Computed values

Q: What does hybrid DFT (HSE06) give for a near-interface N dangling bond back-bonded to two Si for Si3N4 on polar Al0.25Ga0.75N faces (2.6 Å into amorphous Si3N4 from interface 2 (N face, (000-1), of Al0.25Ga0.75N)) (remark: one site in one model; this method missed its lab check)?
A: The transition level above valence band of Al0.25Ga0.75N (+1/0) is 2.15 eV and the transition level above valence band of Al0.25Ga0.75N (0/-1) is 2.17 eV.

Q: What does DFT (PBEsol) give for the band of the antisymmetric N-C stretch of CH3 bonded to N (mixed with the rock of CH3 bonded to N; the lower in wavenumber of 2 such; one mode per cell) at the reacting site after the step SiMe2(NMe2)2 → SiMe2(NMe2)* + NMe2* on adsorbate-free monoclinic HfO2(-111) (simulation cell of 1.3 nm²) (remark: such values missed their lab check in r2SCAN+rVV10; the product may have lower forms)?
A: The harmonic wavenumber is 1025 cm-1.

Q: What does hybrid DFT (HSE06) give for Au on Ti's site in rutile TiO2 [P42/mnm] (net spin 0 μB at charge +1 and 1 μB at charge 0) (remark: one charge is never the lowest (negative U); depends on the cell's size; the host also self-traps holes; a lower state was found; such energies were too low in their lab check)?
A: The vertical emission energy if radiative (hole capture at charge 0) is 0.69 eV and the vertical photoionization energy (hole release from charge +1) is 2.83 eV.

Q: What does rev-vdW-DF2 give for the transition state for diffusion of N into the Si-terminated hexagonal MoSi2(10-11) surface (most weakly bound N adatom at a coverage of 5.6 atoms/nm² (4 per cell), the rest remaining adsorbed, between its most stable surface site and its most stable subsurface site within 2.15 Å of the surface) (remark: the layer reconstructs the surface, and other reconstructions may be lower; a whole plane shifted sideways, so it may depend on the slab's size; the saddle leads to a state with another adatom moved)?
A: The largest displacement of a host atom (in the cell, from all its N atoms together) is 0.95 Å and the strain energy of the host lattice (in the cell, from all its N atoms together) is 2.63 eV.

Task: estimate the r2SCAN+rVV10//rev-vdW-DF2 result for Ti(N(CH3)2)2Cl2 adsorbed on Al-terminated γ-TiAl(110) precovered with 7.3 Cl per nm² (A = 1.37 nm²) (remark: the same calculation in rev-vdW-DF2 missed its lab check on clean surfaces; the surface itself rearranges; the layer rearranges into a lower form than its reference; the layer has a lower arrangement that the search missed; the search may have missed a lower arrangement of the layer; may include a further rebuilding of the surface; the layer is metastable; the slab's lower magnetic state isn't used).
Answer: adsorption energy (negative if bound) -0.93 eV

Task: estimate the DFT (r2SCAN) result for a Ga atom (with a share of the trapped electrons; neighbours O at 1.91, 1.91 and 2.05 Å; nearest metal Ga at 2.47 Å; 2.55 Å from the defect) at interstitial H (charge -1; as a hydroxyl; nearest metals Ga at 2.3 Å, Zn at 2.4 Å, Ga at 2.6 Å, Ga at 3.1 Å and Zn at 3.2 Å) in amorphous Ga-Zn-O with Ga:Zn = 5:1 (remark: such values missed their lab check; a learned potential made the glass; metals trap two of the electrons).
Answer: quadrupole coupling C_Q of ⁷¹Ga -31.5 MHz and field-gradient asymmetry η 0.38

Task: estimate the RPBE//rev-vdW-DF2 result for the surface reaction SiH2Cl2* → SiHCl2* + H* over CoSi(100) (Co/Si termination) at a Me-amd coverage of 3.2 per nm² (1.56 nm² cell, Me-amd: N,N'-dimethylacetamidinate) (remark: it may split as it lands; the layer has a lower arrangement that the search missed; only an estimate, as no saddle converged; the reactant is unbound in this method, so this means little).
Answer: activation barrier from the adsorbed reactant 1.16 eV

Task: estimate the r2SCAN+rVV10 result for the ligand transfer F* + SOCl2 → Cl* + SOFCl, which hands Cl to a top Zr atom (originally bonded to 6 F) on (100) crystal plane of beta-phase ZrF4, as a surface (cell area 1.54 nm²).
Answer: zero-point correction to the activation barrier (from the adsorbed state) -0.03 eV, zero-point correction to the transition-state energy (relative to the separated reactants) 0.02 eV, zero-point correction to the adsorption energy before reaction 0.05 eV and zero-point correction to the reaction energy (from the separated reactants to the separated products) 0.01 eV